{"formula": "rhombohedral GeTe", "sg": "R3m", "case": "polar rhombohedral structure, in biaxial tension in (0001), equal strains in the plane, free along its normal", "xc": "r2SCAN", "remark": "past the first instability in r2SCAN", "Ge-Te bond length (most elongated bond) under a biaxial strain of 15% [Å]": 3.139, "Ge-Te bond length (most elongated bond) under a biaxial strain of 16% [Å]": 3.159}